{"formula": "HfZr2VTe8 (hafnium zirconium vanadium telluride)", "sg": "P3m1", "xc": "LDA", "E_form [eV per atom]": -0.72}
{"formula": "Ta-W-Mo compound TaWMo2", "sg": "Cmm2", "xc": "PBE", "remark": "doubtful: it includes the strain energy of another functional's geometry", "E_form [eV per atom]": -0.05}
{"formula": "FLi2N", "sg": "P-6m2", "xc": "PBE", "remark": "doubtful: it includes the strain energy of another functional's geometry", "E_form [eV per atom]": -1.57}
{"formula": "AlBN2", "sg": "Pmma", "xc": "PET-OMat-S (machine-learned potential)", "remark": "doubtful: it includes the strain energy of another functional's geometry", "E_form [eV per atom]": -0.85}